DFT results

## beta-Si3N4 (P63/m), Ge on Si's site next to Ge on Si's site, charge -1, spin 1/2, about C1 symmetry, nucleus: Ge with 4 N at 1.87 to 1.93 Å, part of the defect and with the most spin
r²SCAN on HSE06 geometries results
remark: this charge is never the stable one; the isotropic part lacks core polarization
⁷³Ge isotropic HF parameter a: -586 MHz
⁷³Ge anisotropic hf coupling A_aniso (A∥ = A_iso + 2A_aniso): -11.1 MHz

## Ir(cyclo[CH₂CHCHCHCHCH])/Ir(100)
rev-vdW-DF2 results
remark: this method missed its lab check
formation energy relative to Ir(s), CH₄(g) and H₂(g): 4.76 eV

## vapor-phase reaction Cp₂WH₂ + TiCl₄ ⟶ Cp₂W(H)Cl + TiHCl₃
PW6B95-D3(BJ)//ωB97X-D3(BJ) results
remark: not checked against measurements
ΔH_rxn at 298 K: 103.8 kJ/mol

## Ru(tmm)(CO)3 adsorbed on Al-terminated RuAl(100) precovered with 1.9 tmm per nm², 1.61 nm² cell, tmm: trimethylenemethane
rev-vdW-DF2 results
adsorbate net charge from Bader charge analysis: -2.58 e
adsorption-induced work function change: 0.25 eV

## bare AlN(10-10), band of the antisymmetric C-H stretch of CH3 bonded to N (mixed with the C-H stretch of CH3 bonded to N; the 2nd highest in wavenumber of 3 such; 7 modes per cell) at the reacting site after the step Hf(NMe2)4 → Hf(NMe2)3* + NMe2*, 0.9 nm² cell
rev-vdW-DF2 results
remark: not checked against measurements; the product may have lower forms
absolute IR intensity A per cell (E-field perpendicular to the surface): 58 km/mol

## hydroxylated cubic bixbyite In₂O₃(111) (3.4 bridging OH/nm²), F atom (bonded to 3 In of the surface) of reacted MoF6 (split into F5MoO (with O from the slab, on In) and F (on In)), at a coverage of 0.56/nm²
r²SCAN ΔSCF on r²SCAN+rVV10 geometries results
remark: not checked against measurements; other products may be lower
F 1s XPS chemical shift referenced to the F atom bonded to Mo in the free MoF₆ molecule: -3.93 eV
F 1s binding-energy shift excluding final-state relaxation, relative to F bound to Mo in gaseous MoF₆: -2.64 eV
final-state component ΔE_final of the F 1s shift from F bonded to Mo in MoF₆ gas: -1.29 eV

## SiF₄ on GaN(0001) terminated by a 3:1 mix of OH and H₂O on the top Ga atoms, molecular adsorption, coverage 0.95 nm⁻²
RPBE-D3//r²SCAN+rVV10 results
remark: not checked against measurements; the slab has an unscreened polarization field; the surface is metastable, as it has a lower form; a bond of the surface opens
ΔE_ads (negative means binding): -0.51 eV

## heavily Te-doped Si₃Ge (P-4m2) with 0.521% substitution on the Si sublattice (1.9×10²⁰ cm⁻³), long-range-ordered alloy, q = 0 dopant with periodic images, nearest neighbors 2 Si and 2 Ge, r2SCAN lattice of the undoped host, site point group mm2, no SOC
LAK on r²SCAN geometries results
remark: not checked against measurements; another form is close in energy, and other methods may prefer it
doping-induced valence band edge shift (aligned at the host cores): -0.016 eV
VBM spectral weight: 98 %
Te-projected weight of the valence-band edge: 0.4 %
valence band edge spin splitting (minority minus majority): 0.001 eV
conduction-band shift ΔEc relative to the undoped crystal, aligned at the host cores: -0.041 eV
unfolded spectral weight of the conduction band minimum: 98 %

## hydroxylated monoclinic HfO2(-111), with 2.3 terminal OH and 2.3 bridging OH per nm², band of the antisymmetric Mo-O stretch of O bonded to Hf and Mo (2 modes per cell) at the reacting site before the step O-H* + O-MoO2Cl* → (O)2MoO2* + HCl (earlier: MoO2Cl2 binds at O-H and loses Cl as HCl), 1.3 nm² cell
r²SCAN+rVV10 results
remark: such values missed their lab check in r2SCAN+rVV10; other bonds also changed, which the equation doesn't show
ν̃_harm of the band's lowest-wavenumber component: 811 cm^-1
max. harmonic freq. in the band: 832 cm^-1
band position in the harmonic approximation with the electric vector perpendicular to the surface: 832 cm^-1

## interstitial H atom close to the interface of amorphous SiO₂ with single-layer MoS₂, 0.4 Å deep on the ML MoS₂ side of interface 2, +1 charge state bonded to 1 O, -1 charge state bonded to 1 S
r²SCAN+rVV10 results
remark: one site in one model; its depth differs with its charge; the same calculation in HSE06 missed its lab check
(+1/0) charge transition level above the VBM of monolayer MoS₂: 1.30 eV

## surface reaction SiCl₄(a) → SiCl₃(a) + Cl(a) on the Si termination of tetragonal WSi₂(112) in the presence of 4.8 preadsorbed Cl atoms per nm², lateral cell area: 1.24 nm²
rev-vdW-DF2 results
remark: not checked against measurements; the surface itself rearranges; the layer rearranges into a higher form than its reference, and a lower one may exist
ΔEr (each adsorbed species calculated separately): -0.11 eV

## In-Ga-Zn oxide (amorphous, 1:3:2 metal atomic ratio), Ga atom (neighbours O at 1.82, 1.82, 1.84 and 1.93 Å; nearest metal Zn at 2.82 Å; 3.68 Å from the defect) at an O vacancy (charge +2; the missing O was bonded to 1 In, 1 Ga and 2 Zn; nearest metals Ga at 2.0 Å, Zn at 2.1 Å, Zn at 2.5 Å, In at 2.7 Å and Ga at 3.5 Å)
r²SCAN results
remark: not checked against measurements; a learned potential made the glass; includes a lasting rearrangement of the glass; without the cell's charged background, about 0.2 eV higher per unit of positive charge; with the core hole its sign may differ
initial-state ΔBE(Ga 1s) vs. the Ga mean in the defect-free film: 0.21 eV
initial-state ΔBE(Ga 1s) vs. the same atom without the defect: 0.98 eV

## cubic ZnS (F-43m), S-site O at the 30° Zn-core Shockley partial, Burgers vector 1/6⟨112⟩, line along ⟨110⟩, glide plane (111), core structure: glide set, unreconstructed, one defect per 15.2 Å of line
r²SCAN results
remark: this method missed its lab check in Si
defect–dislocation binding energy for q = 0, positive for attraction: 0.32 eV

## In-Ga-Zn oxide (amorphous, 1:2:1 metal atomic ratio), O atom (bonded to 1 In, 2 Ga and 1 Zn; 3.00 Å from the defect) at an O vacancy holding one H (charge -1; as H on metal; the missing O was bonded to 2 Ga and 1 Zn; nearest metals Ga at 1.4 Å, Ga at 2.1 Å, Zn at 2.6 Å, Ga at 2.9 Å and Ga at 3.1 Å)
LAK on r²SCAN geometries results
remark: such values missed their lab check; a learned potential made the glass; it may ionize in a larger cell; metals trap two of the electrons, and in HSE06 such forms are almost never as stable as charge +1
¹⁷O quadrupolar coupling constant C_Q: 2.15 MHz

## pristine Ta(110) slab, band of the C-C stretch of CH bonded to two C and Ru (the lower in wavenumber of 2 such; one mode per cell) at the reacting site after the step RuCp2 → Ru(C5H5)* + C5H5*, A_cell = 1.2 nm²
rev-vdW-DF2 results
remark: such values missed their lab check in r2SCAN+rVV10; the product may have lower forms
harmonic frequency: 1105 cm^-1

## ligand redistribution Mo(CH₃)₃F₃(g) + Al(CH₃)₃(g) → Mo(CH₃)₄F₂(g) + Al(CH₃)₂F(g)
r²SCAN-D4//ωB97X-D3(BJ) results
remark: not checked against measurements
298 K enthalpy of the transition structure for elementary step 2 of 2 on the singlet PES relative to infinitely separated reactants: -78.9 kJ/mol

## fluorinated anatase TiO2(001), with 4.7 terminal F per nm², recoil ejection of F from the surface, T = 0 K, cell area A = 1.28 nm², outward recoil ⊥ surface, outermost F bound to 1 surface Ti
r²SCAN molecular dynamics results
remark: not checked against measurements; from the kinematics of one elastic head-on hit from behind, so not a sputtering threshold
minimum incident He ion energy to reach the recoil threshold: 12.1 eV
minimum incident Ne ion energy to reach the recoil threshold: 6.99 eV
minimum incident Ar ion energy to reach the recoil threshold: 7.99 eV
minimum incident Kr ion energy to reach the recoil threshold: 11.6 eV
minimum incident Xe ion energy to reach the recoil threshold: 15.8 eV
minimum incident electron energy to transfer the threshold recoil energy: 57.3 keV

## shorted capacitor of wurtzite Al₀.₆₇Sc₀.₃₃N (0001) between a platinum (111) bottom electrode and a gold (111) top electrode, 8 cation planes thick, ordered alloy with zigzag chains of the rarer cation, fcc Pt and fcc Au strained to fit the film, abrupt single-domain model, polarized toward the top interface
RPBE on r²SCAN+rVV10 geometries results
remark: the same calculation in HSE06 missed its lab check
electron SBH at the interface on the tail side of the polarization vector: 1.56 eV
EC − EF at the interface that the polarisation points towards: 1.26 eV
p-type Schottky barrier with polarisation pointing away from the interface: 1.28 eV
Φp (P pointing toward the interface): 1.57 eV

## diffusion of bismuth in bulk rhodium
PBEsol results
remark: the same calculation in r2SCAN missed its lab check
migration energy of the Bi–vacancy pair on Rh sites: 2.11 eV

## third intermediate along the aqueous H₃PO₄ etching pathway of Ta₂O₅, modeled as Ta-O bond cleavage in the TaO(OH)₂-OTaO(OH)₂ cluster, 4 further explicit waters, etchant at 1 mol/L, a path on which the metal first binds the new group; at this point: with the bond whole and a new group other than water on the metal
ωB97M-V/SMD//B3LYP-D4 results
Ta-O Wiberg bond order (bond to the leaving group): 0.46
IAO charge on the central Ta atom: 2.00 e
IAO atomic charge on the departing O atom: -0.81 e

## Si(100)-(2×1), with one H on each dimer atom, band of the Si-H stretch of SiH bonded to three Si (3 modes per cell) at the reacting site before the step Si-H* + Hf(NEt2)4 → Si-Hf(NEt2)3* + HNEt2, 1.2 nm² cell
r²SCAN+rVV10 results
mean harmonic wavenumber weighted by IR intensity: 2157 cm^-1
anharmonic wavenumber estimated from a Morse potential: 2076 cm^-1
harmonic wavenumber after deuteration (H → D): 1552 cm^-1

## adsorption of CO on fluorinated wurtzite ZnO(0001) carrying 5.6 bridging F per square nanometre, molecular adsorption, coverage 0.92 nm⁻²
rev-vdW-DF2//r²SCAN+rVV10 results
remark: not checked against measurements; the slab has an unscreened polarization field
ΔE_ads (negative means binding): -0.42 eV

## amorphous SiO2 with 4.1 OH per nm², band of the Si-O stretch of OH bonded to Si (the lower in wavenumber of 2 such; one mode per cell) at the reacting site before the step O-H* + O-SiCl3* → (O)2SiCl2* + HCl (earlier: SiCl4 binds at O-H and loses Cl as HCl), 1.5 nm² cell
PBEsol results
remark: not checked against measurements; one small patch, and a learned potential made the glass
absolute IR intensity A per cell (E-field perpendicular to the surface): 8.8 km/mol

## hexagonal La2O3 (P-3m1), Y on La's site next to a vacancy of O, charge +1, spin 1/2, on the O site with 6 La at a mean 2.73 Å, about Cs symmetry, nucleus: Y with 6 O at 2.19 to 2.61 Å, part of the defect, 3.97 Å from the atom with the most spin
r²SCAN on HSE06 geometries results
remark: the isotropic part lacks core polarization
⁸⁹Y isotropic hyperfine coupling constant: -18.7 MHz
⁸⁹Y uniaxial hyperfine constant (A∥ − a_iso)/2: -2.96 MHz

## the gas-phase dissociation LaCl2(OSiMe3)⁻ → LaCl2 + OSiMe3⁻
ωB97M-V//ωB97X-D3(BJ) results
remark: not checked against measurements
0 K dissociation energy: 3.98 eV

## trigonal Al₃Ni₂ (P-3m1), Pd dopant on a Ni site (PdNi)
r²SCAN results
remark: not checked against measurements
dissolution energy of Pd with elemental bulk Pd and Ni as reference states: -0.21 eV

## amorphous Ga2O3, H atom (neighbours Ga at 1.52 Å (which has 4 O); nearest O at 2.35 and 2.52 Å) at an O vacancy with one H 2.5 Å away (charge 0; as H on metal; the missing O was bonded to 3 Ga; the metals nearest to the vacant site are Ga at 1.8 Å, Ga at 1.8 Å, Ga at 2.5 Å, Ga at 3.1 Å and Ga at 3.4 Å)
LAK on r²SCAN geometries results
remark: not checked against measurements; a learned potential made the glass; this form is never the stable one in HSE06
A_iso(¹H): 31.4 MHz
principal value of A(¹H) with the smallest magnitude: 29.2 MHz
A_mid(¹H) (hyperfine principal value of intermediate magnitude): 30.1 MHz
A_max(¹H) (hyperfine principal value of largest magnitude): 34.8 MHz

## alpha-Al₂O₃ (R-3c), Fe in an interstitial position (Feᵢ), net spin moment: 3 μB for charge +1, 2 μB for charge 0
r²SCAN results
remark: such values missed their lab check
ΔE_rel at q = +1, initial geometry q = 0: 1.22 eV
S (q = +1, from the q = 0 geometry): 15
accepting-mode phonon energy ħΩ for charge state +1, along the +1/0 configuration coordinate: 75 meV
ΔE_rel at q = 0, initial geometry q = +1: 1.18 eV
S (q = 0, from the q = +1 geometry): 14
accepting-mode phonon energy ħΩ for charge state 0, along the +1/0 configuration coordinate: 74 meV

## monoclinic-phase ZrO₂(001) hydroxylated to 7.5 bridging OH per nm², etch step HF(g) → F (on 1 Zr) + H (on 1 O) (HF splitting its H-F bond, starting over Zr and O), 1.07 nm² slab model
r²SCAN+rVV10 results
remark: not checked against measurements; no saddle was found; the barrier from the intact adsorbed state is unknown
activation energy barrier with the start of the path taken as zero: 0.00 eV

## cubic GaAs (F-43m), Cu interstitial at the Ga core of the vacancy-type Frank partial, (111) stacking fault bounded by a 1/3⟨111⟩ partial running along ⟨110⟩, minimum-energy core found, linear defect density 1 per 16.0 Å
r²SCAN results
remark: this method missed its lab check in Si; includes the potential of a charged line, which depends on the cell
defect–dislocation binding energy for q = +1, positive for attraction: 0.72 eV

## homogeneous gas-phase protolytic reaction between TaH₂Cl₃ and H₂ producing TaH₃Cl₂ and HCl
transition-state theory with Eckart tunneling on PW6B95-D3(BJ)//ωB97X-D3(BJ) results
remark: the same calculation in ωB97M-V missed its lab check on rates
log10 of the high-pressure-limit rate constant (cm³ molecule⁻¹ s⁻¹) at 100 °C: -30.6
log10 of the high-pressure-limit rate constant (cm³ molecule⁻¹ s⁻¹) at 200 °C: -26.5
log10 of the high-pressure-limit rate constant (cm³ molecule⁻¹ s⁻¹) at 300 °C: -23.8
log10 of the high-pressure-limit rate constant (cm³ molecule⁻¹ s⁻¹) at 400 °C: -21.9

## HfO₂(-111) (monoclinic, fluorinated surface, 18.3 F/nm²), reaction Hf* + 4 F* + N2H4(g) → Hf vacancy + HfF4(N2H4)(g) at a top Hf atom (originally bonded to 6 F; already out on the surface, 6.3 Å from its lattice site), rebuilt surface, 1.31 nm² simulation cell
ωB97M-V//r²SCAN+rVV10 results
remark: not checked against measurements; the surface has many rebuilt forms, and lower ones may exist; the surface is metastable, as it has a lower form
overall reaction energy, normalized per atom removed: 1.48 eV